{"compound": "hydroxyl-covered monoclinic ZrO2(-111) with a bridging OH density of 4.5 × 10¹⁴ cm⁻²", "system": "Cl atom (bonded to B; accepting an H bond from O) of intact adsorbed BCl3, adsorbed at a surface density of 0.75 × 10¹⁴ per cm²", "method": "HSE06 ΔSCF on r2SCAN+rVV10 geometries", "remark": "not checked against measurements; a bond of the surface opens", "core-level Cl 2p3/2 binding-energy shift (relative to Cl bonded to B in gaseous BCl3) [eV]": -2.54}
{"compound": "α-cristobalite SiO2(101) with 2.4 OSiMe3 and 2.4 OH per nm²", "system": "Cl atom (bonded to Nb; Cl-Nb 2.32 Å; one of 4 alike) of intact adsorbed NbCl5, coverage 0.61 per nm²", "method": "HSE06 ΔSCF on r2SCAN+rVV10 geometries", "remark": "not checked against measurements; one of several forms of this termination", "core-level Cl 2p3/2 binding-energy shift (relative to Cl bonded to Nb in gaseous NbCl5, a mean over 5 such atoms) [eV]": -1.99}
{"compound": "clean Ru(0001)", "system": "Cl atom (bonded to Nb, and to 2 Ru of the surface; one of 2 alike) of intact adsorbed NbCl5, adsorbed at a surface density of 0.99 × 10¹⁴ per cm²", "method": "PBEsol ΔSCF on r2SCAN+rVV10 geometries", "remark": "not checked against measurements", "core-level Cl 2p3/2 binding-energy shift (relative to Cl bonded to Nb in gaseous NbCl5, a mean over 5 such atoms, after adding the adsorbate-free surface's work function) [eV]": -1.72}
{"compound": "clean GaAs(110)", "system": "Cl atom (bonded to Cl) of intact adsorbed Cl2, adsorbed at a surface density of 0.74 × 10¹⁴ per cm²", "method": "PBEsol ΔSCF on r2SCAN+rVV10 geometries", "remark": "not checked against measurements; at best metastable, as a reacted form is lower; less sure, as electrons probably drifted into a level that the hole pulls down", "core-level Cl 2p3/2 binding-energy shift (relative to Cl bonded to Cl in gaseous Cl2) [eV]": -6.29}